## Ru6Ge2Si [P-6, No. 174]
hybrid DFT (HSE06) results
heat of formation: -0.20 eV per atom

## Zr-Pt-Zn compound ZrPtZn2 [Cmcm, No. 63]
MACE-MPA-0 (machine-learned potential) results
remark: doubtful: it relaxed to a cell whose proportions differ from the given one's by over 8%
heat of formation: -0.62 eV per atom

## BeZn3SeS3 [Pmm2, No. 25]
hybrid DFT (HSE06) results
heat of formation: -0.97 eV per atom

## Hf-Ni-Al compound HfNi4Al3 [P4/mmm, No. 123]
hybrid DFT (HSE06) results
remark: doubtful: it includes the strain energy of another functional's geometry
heat of formation: -0.62 eV per atom